{"formula": "decomposition of adsorbed Hf(NH3)I to adsorbed HfI and adsorbed NH3 on Hf/N-terminated HfN(100)", "xc": "rev-vdW-DF2", "remark": "the saddle is mainly another motion than the bond's breaking", "Hf-N separation at the saddle point for the dissociating bond [Å]": 2.40, "rigid-slab imaginary frequency at the first-order saddle point, given as a positive number [cm^-1]": 20, "transition-state net Bader charge of the adsorbate [e]": 0.21, "zero-point vibrational energy correction to the forward reaction barrier [eV]": -0.01}